Simulation summary

HSE06 run on LuBr3 in C2/m, no. 12 finished: calculated energy band gap = 5.05 eV
r2SCAN run on TaIr2Pd in P4/mmm, no. 123 finished: NN Ir–Pd separation = 2.75 Å, NN Ta–Ir separation = 2.75 Å
r²SCAN+rVV10 run on ordered Mg0.5Cd0.5GeAs2 in I-4, no. 82 finished: electron band mass = 0.08 mₑ
r²SCAN+rVV10 run on LaAuSb in P3m1 finished: ε_2 at 3 eV excluding the intraband (Drude) term = 12, ε_2 at 5 eV excluding the intraband (Drude) term = 9.7
r2SCAN run on LaMg2Au4Zn in R-3m, no. 166 finished: number of 5d electrons per lanthanum atom in filled states = 2.3, centre of gravity of the occupied La 5d states with respect to the Fermi energy = -2.30 eV, number of 4f electrons per lanthanum atom in filled states = 0.2, centre of gravity of the occupied La 4f states with respect to the Fermi energy = -2.24 eV, number of 5d electrons per gold atom in filled states = 9.7, centre of gravity of the occupied Au 5d states with respect to the Fermi energy = -4.97 eV
r2SCAN run on KPaV2O8 in P-3m1, no. 164 finished: electron band mass = 2.10 mₑ
r2SCAN run on double perovskite La2MgTiO6 finished: single-crystal elastic constant C11 = 302 GPa, single-crystal elastic constant C12 = 103 GPa, single-crystal elastic constant C13 = 117 GPa, single-crystal elastic constant C22 = 238 GPa, single-crystal elastic constant C23 = 91.1 GPa, single-crystal elastic constant C33 = 271 GPa
r²SCAN+U run on Gd2Cu(SO4)2(TeO3)2 in P-1, no. 2 finished: NN S–O separation = 1.46 Å, NN Te–O separation = 1.89 Å, NN Cu–O separation = 1.94 Å, NN Gd–O separation = 2.31 Å